Simulation summary

clean wz-ZnO(10-10) surface, surface O atom (bonded to 3 Zn, and to Si of the adsorbate; 0.2 Å above the adsorbate-free surface's top heavy atom) beside the adsorbed product of the step SiH2(NEt2)2 → SiH2(NEt2)* + NEt2*, coverage 0.75 per nm²; r2SCAN+rVV10 (remark: the product may have lower forms); shortest bond length O-Zn: 2.08 Å; longest bond length O-Zn: 2.25 Å; bond length O-Si (to the adsorbate): 1.64 Å